magnesium nickel oxide Mg₃NiO₄ [No. 221] by HSE06 with independent particles -> Abbe number from the HSE06 band structure 42.8, HSE06 high-frequency dielectric constant in the independent-particle approximation 3.25
BaY₂O₄ (barium yttrium oxide) [No. 62] by HSE06 with independent particles -> Abbe number from the HSE06 band structure 44.3, HSE06 high-frequency dielectric constant in the independent-particle approximation 3.64, α at 193 nm based on the HSE06 electronic structure 9.11 per μm
nickel vanadium fluoride NiVF₆ [No. 148] by HSE06 with independent particles -> Abbe number from the HSE06 band structure 25.0, HSE06 high-frequency dielectric constant in the independent-particle approximation 2.67, α at 193 nm based on the HSE06 electronic structure 34.721 per μm
titanium tin oxide Ti₂SnO₆ [No. 162] by HSE06 with independent particles -> Abbe number from the HSE06 band structure 23.2, HSE06 high-frequency dielectric constant in the independent-particle approximation 4.79, α at 193 nm based on the HSE06 electronic structure 74.16 per μm
neodymium gallium oxide Nd₃GaO₆ [No. 36] by HSE06 with independent particles -> Abbe number from the HSE06 band structure 43.7, HSE06 high-frequency dielectric constant in the independent-particle approximation 3.64
CrVO4-type iron phosphate by HSE06 with independent particles -> Abbe number from the HSE06 band structure 18.0, HSE06 high-frequency dielectric constant in the independent-particle approximation 3.45, α at 193 nm based on the HSE06 electronic structure 29.91 per μm
defect chalcopyrite cobalt thiogallate by HSE06 with independent particles -> Abbe number from the HSE06 band structure 15.3, HSE06 high-frequency dielectric constant in the independent-particle approximation 5.36, α at 193 nm based on the HSE06 electronic structure 75.88 per μm
gallium molybdenum fluoride GaMoF₆ [No. 148] by HSE06 with independent particles -> Abbe number from the HSE06 band structure 74.8, HSE06 high-frequency dielectric constant in the independent-particle approximation 2.32, α at 193 nm based on the HSE06 electronic structure 0.293 per μm
spinel cobalt manganite by HSE06 with independent particles -> Abbe number from the HSE06 band structure 15.9, HSE06 high-frequency dielectric constant in the independent-particle approximation 4.39, α at 193 nm based on the HSE06 electronic structure 59.31 per μm